First-principles data

Calculations on cubic Nb2CrRu (space group Fm-3m, #225) with r²SCAN yield a permittivity at 633 nm (ε1) of -9.8 and a permittivity at 633 nm (ε2) of 46.

With r²SCAN, we obtain for rhombohedral Co2IrPt (space group R-3m, #166) a permittivity at 633 nm (ε1) of -12 and a permittivity at 633 nm (ε2) of 27.

With r²SCAN, we obtain for tetragonal Ta2Nb2Pd (space group I4/mmm, #139) a permittivity at 633 nm (ε1) of -8.4 and a permittivity at 633 nm (ε2) of 29.

With r²SCAN, we obtain for orthorhombic TaFeGa (space group Imma, #74) a permittivity at 633 nm (ε1) of 0.88 and a permittivity at 633 nm (ε2) of 21.